We ran the RPA on the bulk modulus (on r²SCAN's orbitals) on Cu2Ga2Se3S [C2] and found that its RPA bulk modulus is 70.1 GPa.

We ran the RPA on the bulk modulus (on r²SCAN's orbitals) on Ca3 Sn1 [Pm-3m] and found that its RPA bulk modulus is 33.8 GPa.

When aluminum arsenide (AlAs) is calculated with the RPA on the bulk modulus (on r²SCAN's orbitals), the RPA bulk modulus is 75.7 GPa. In the lab, it shows a bulk modulus of 74 GPa (zincblende).

We ran the RPA on the bulk modulus (on r²SCAN's orbitals) on Cu2ZrSn [P63/mmc] and found that its RPA bulk modulus is 125.7 GPa.

When ordered Hf0.5Ti0.5C [R-3m] is calculated with the RPA on the bulk modulus (on r²SCAN's orbitals), the RPA bulk modulus is 249 GPa.

When ordered BeTe0.75Se0.25 [P-4m2] is calculated with the RPA on the bulk modulus (on r²SCAN's orbitals), the RPA bulk modulus is 66.8 GPa.

We ran the RPA on the bulk modulus (on r²SCAN's orbitals) on Hf3 Ni2 Zr2 [C2/m] and found that its RPA bulk modulus is 128 GPa.

When F1 N1 Sc2 [R-3m] is calculated with the RPA on the bulk modulus (on r²SCAN's orbitals), the RPA bulk modulus is 109.9 GPa.